Calculated properties

Crystal  Symmetry  Method  Remark  Result
ScZrCu  C2/m  r2SCAN meta-GGA  -  ρλ along the worst axis 24.2 ×10⁻¹⁶ Ω m²; transport spin polarisation 2 %
NdPaO$_4$  R$\bar{3}$m  r2SCAN meta-GGA  -  formation enthalpy -3.96 eV/atom
Ca$_2$Cu$_2$Zn  C2/c  r2SCAN meta-GGA  metallic, and in good metals electrons carry most of the heat  B/G 2.46; P-wave velocity V$_P$ 4.25 km/s; shear-wave speed c$_s$ 2.18 km/s; Debye velocity 2.45 km/s; Debye temperature T$_D$ 266 K; lower limit of lattice thermal conductivity 0.64 W m-1 K-1
La10Ge3P3  P-62m  r2SCAN meta-GGA  -  4p orbital population per Ge atom (occupied states) 3.0; occupied Ge 4p band centre relative to E$_F$ -1.68 eV; 3p orbital population per P atom (occupied states) 3.7; occupied P 3p band centre relative to E$_F$ -2.80 eV
Rb$_3$Na$_2$CuP$_2$  P6$_3$/mmc  r2SCAN+rVV10  -  electric field gradient V$_{zz}$ at Na 1.80 ×10²¹ V/m²; asymmetry parameter of the electric field gradient at Na 0.00; absolute value of the nuclear quadrupole coupling constant of sodium 4.52 MHz; highest pure quadrupole resonance frequency of sodium 2.26 MHz; electric field gradient V$_{zz}$ at Cu -12.1 ×10²¹ V/m²; asymmetry parameter of the electric field gradient at Cu 0.00
Sc$_{10}$Sn$_3$Bi$_3$  P$\bar{6}$2m  r2SCAN meta-GGA  -  DOS at E$_F$ with SOC 0.58 per eV per atom
K6CdBr8  Fm-3m  r2SCAN+rVV10  -  3p orbital population per K atom (occupied states) 6.0; centre of gravity of the occupied K 3p states with respect to the top of the valence band -11.55 eV; 4d orbital population per Cd atom (occupied states) 10; centre of gravity of the occupied Cd 4d states with respect to the top of the valence band -6.54 eV; 4p orbital population per Br atom (occupied states) 5.7; centre of gravity of the occupied Br 4p states with respect to the top of the valence band -0.70 eV
TlBa₃US₆  R3̄c  r2SCAN+rVV10  -  volume 29.1 Å³ per atom